DFT results

* the reaction CH2CHCHCH2* → CH2CHCHCH* + H* on Ir(100): harmonic transition-state theory on r2SCAN+rVV10//rev-vdW-DF2 (remark: the same calculation in rev-vdW-DF2 missed its lab check on barriers) log10 of the rate constant of the forward reaction in s⁻¹ at 200 °C 10.5, log10 of the rate constant of the forward reaction in s⁻¹ at 300 °C 10.8, log10 of the rate constant of the forward reaction in s⁻¹ at 400 °C 11.1, 300 °C reverse rate constant per site at unit coverages, log10(k/s⁻¹) 6.5, reactive sticking coefficient at 300 °C (log10) 0.0
* reaction Rh(EtCp)* + O* → Rh* + cyclo[C(CH2CH3)(O)CHCHCHCH]* on Rh(211): harmonic transition-state theory on r2SCAN+rVV10//rev-vdW-DF2 (remark: the same calculation in rev-vdW-DF2 missed its lab check on barriers; an adsorbate's ring lies on the surface, and has nearly left its metal; the saddle is only one stage's, and another may be higher; DFT didn't follow the whole path; the slab's lower magnetic state isn't used) log10(kf/s⁻¹) at 200 °C, per site at unit coverages -10.6, log10(kf/s⁻¹) at 300 °C, per site at unit coverages -6.6, log10(kf/s⁻¹) at 400 °C, per site at unit coverages -3.8